First-principles data

diamond cubic Si (Fd-3m), interstitial C next to interstitial H, charge 0, spin 1/2, about C1 symmetry, nucleus: Si with 4 Si at 2.37 to 2.44 Å, 3.34 Å from the atom with the most spin by DD-PBE0 on HSE06 geometries → ∫(ρ↑ − ρ↓) dV over the atom's Voronoi cell 0.040 electrons
4H-silicon carbide, N interstitial defect (Nᵢ), 4H polytype, charge 0, spin 1/2, about Cs symmetry, nucleus: Si with 1 N at 1.71 Å and 3 C at 1.84 to 1.91 Å, 2.52 Å from the atom with the most spin, mean of 2 alike by r²SCAN on HSE06 geometries → ∫(ρ↑ − ρ↓) dV over the atom's Voronoi cell 0.023 electrons